Formula	Space group	Case	Theory	Remark	Result
SnTi2ZrS8	P2/m	under biaxial strain of -0.75% in the (001) plane	rVV10	-	atomic volume 21.4 Å3/atom
BaLaNO	R3m	+1.5% biaxial strain in the (10-10) plane	MACE-MPA-0 (machine-learned potential)	without LO-TO splitting	maximum zone-center phonon frequency (no LO-TO splitting) 404 1/cm
ZnRb4Sb2	R-3m	-	HSE06 hybrid DFT	-	computed bandgap 1.33 eV
Al3TaTi2	Pmmm	-	DFT-LDA	-	atomic volume 15.6 Å3/atom
Rh2BaSi	R-3m	-	GGA-PBEsol	without LO-TO splitting	maximum zone-center phonon frequency (no LO-TO splitting) 334 1/cm
CdMgSSe	Pmm2	under biaxial strain of +1.6% in the (010) plane	r2SCAN meta-GGA	-	lowest optical phonon frequency at Γ (imaginary shown as negative) 67.05 1/cm; κl,avg (300 K) 9.789 W m⁻¹ K⁻¹; average κL at 300 K (isotopically pure) 10.19 W m⁻¹ K⁻¹
Ta3W	P2/m	-	EAM (force field)	-	atomic volume 17.4 Å3/atom
AlGa2InSb4	I-4	-	GGA-PBEsol	-	θD from the mean sound velocity 243.2 K